First-principles data

r2SCAN+rVV10 predicts that monoclinic Mn3SSe2 (#9) has a crystal density of 4.22 g/cm3, a signed distance to the hull of all other phases (positive above) of 20 meV/atom and an E_coh of 4.11 eV atom⁻¹.
r2SCAN+U predicts that rhombohedral manganese orthotellurate (#146) has a crystal density of 5.52 g/cm3. Experimentally, Mn3TeO6 (Mg3TeO6 type, R-3) has a density of 5.31 g/cm³ (X-ray density).
r2SCAN gives orthorhombic aluminum phosphate (#62) a crystal density of 3.41 g/cm3, a signed distance to the hull of all other phases (positive above) of 61 meV/atom and an E_coh of 5.86 eV atom⁻¹. In the lab, AlPO4 (phase not stated) shows a density of 2618 kg/m³ (single crystal).
r2SCAN gives tetragonal GeRh2V (#139) a crystal density of 10.02 g/cm3, a signed distance to the hull of all other phases (positive above) of -16 meV/atom, an E_coh of 5.39 eV atom⁻¹ and a DOS at the Fermi level of 0.76 per eV per atom.
r2SCAN predicts that Ag2HfGeO5 (C2/m) (no spin) has a crystal density of 7.47 g/cm3 and an E_coh of 5.23 eV atom⁻¹.
r2SCAN gives K2O (Fd-3m) a crystal density of 1.68 g/cm3, a signed distance to the hull of all other phases (positive above) of 113 meV/atom and an E_coh of 2.57 eV atom⁻¹. Experimentally, K2O (Fm-3m) has a density of 2.33 g/cm³ (298 K) and a cohesive energy of 2.73 eV per atom.
r2SCAN+rVV10 predicts that rhombohedral silica (#148) has a crystal density of 2.01 g/cm3, a signed distance to the hull of all other phases (positive above) of 38 meV/atom and an E_coh of 6.52 eV atom⁻¹. Experiment gives SiO2 (amorphous, silica glass) a density of 2.21 g/cm³. Experiment gives SiO2 (phase not stated) a cohesive energy of 1864.9 kJ/mol (standard enthalpy of atomization).
r2SCAN gives cubic Co2FeNZr3 (#227) a crystal density of 7.49 g/cm3, a signed distance to the hull of all other phases (positive above) of 21 meV/atom, an E_coh of 5.88 eV atom⁻¹ and a DOS at the Fermi level of 0.57 per eV per atom.